Compound  Symmetry  System  Theory  Remark  Result
monoclinic PdGeS3  C2/m  neutral vacant sulfur site, Wyckoff 4i, x = 0.32, y = 0, z = 0.35, sulfur-rich growth  r2SCAN+rVV10  -  formation energy 1.8 eV
tetragonal Ca2GeB2O7  P-421m  (100) slab, terminated by O over Ca, from the bulk band edges  HSE06  -  ionization energy 7.3 eV
CoMnV4O12  P1  (011) surface, ending in 4 O over 2 V and 2 O  r2SCAN+U  -  mean surface energy 0.56 J/m²; filled surface states above valence top 0.48 eV; mean tensile surface stress averaged over directions 0.1 N/m
TaxCr1−xSi2 (x = 0.222)  P6222  random alloy  r2SCAN  -  mean sizes of spin moments in atomic spheres (Cr) 0.22 μB
monoclinic BiSb7Te12  C2/m  bismuth self-interstitial, at the defect's most favorable μ limit  r2SCAN+rVV10 with HSE06 band edges  further charges may be stable  formation energy with Fermi level at valence band top (charge +3) 1.27 eV; formation energy with Fermi level at valence band top (charge +2) 1.75 eV; formation energy with Fermi level at valence band top (charge +1) 2.22 eV; formation energy with Fermi level at valence band top (charge 0) 2.71 eV
Ca3Si2O7  P21/c  (010) surface, ending in Ca over Ca, Ca and 3 O  r2SCAN  -  outer atoms move out from slab middle (Ca) -0.54 Å
zinc-blende ZnS  -  migration of the Mg_Zn–Va_Zn pair, q = -2  HSE06  -  migration barrier (in all three dimensions) 1.29 eV; top of the highest hop in which the guest moves 0.69 eV
CuBeGaSe3  Cm  Ga on Cu's site, in the growth that favours it most  r2SCAN with HSE06 band edges  further charges may be stable  formation energy with Fermi level at valence band top (charge +2) 0.15 eV; formation energy with Fermi level at valence band top (charge +1) 1.14 eV; formation energy with Fermi level at valence band top (charge 0) 2.15 eV
MnPd1−xNix (x = 0.25)  P4/mmm  random alloy  r2SCAN  -  mean sizes of spin moments in atomic spheres (Mn) 4.00 μB
orthorhombic-I HfO2  Pbca  Sc on Hf's site  HSE06  -  transition level above valence band (+1/-1) 1.06 eV; transition level below conduction band (+1/-1) 4.91 eV
hexagonal Al(IO3)3 (aluminum iodate)  P63  (10-10) slab, terminated by O over O, I and O, from the bulk band edges  r2SCAN  -  electron affinity 4.7 eV
tetragonal ordered Sr0.5Ca0.5Se  P4/nmm  hydrogen at an interstitial site  r2SCAN+rVV10 with HSE06 band edges  -  zero phonon line (electron capture at charge 0) 1.80 eV; relaxation energy (electron capture at charge 0) 0.79 eV; mean phonon energy (electron capture at charge 0) 18 meV; lower bound on the Huang Rhys factor (electron capture at charge 0) 43.6; classical barrier to nonradiative capture (electron capture at charge 0) 0.32 eV; emission peak if radiative (electron capture at charge 0) 1.01 eV